First-principles data

r2SCAN meta-GGA predicts that Ce2Fe6Be11 (R-3m) has a K$_0$ of 104 GPa.
r2SCAN+U predicts that Li$_7$Mn$_9$Rh$_7$O$_{32}$ (R3m, #160) has a K$_0$ of 131 GPa.
r2SCAN+U gives BaNi$_4$O$_8$ (P$\bar{3}$m1, #164) a K$_0$ of 94 GPa.
r2SCAN meta-GGA gives ZnAl$_2$Se$_4$ (zinc aluminum selenide) (I4$_1$/a, #88) a K$_0$ of 16 GPa. As measured, ZnAl2Se4 (defect chalcopyrite, I-4) has a bulk modulus of 43.7 GPa (second-order Birch-Murnaghan fit, high-pressure X-ray diffraction).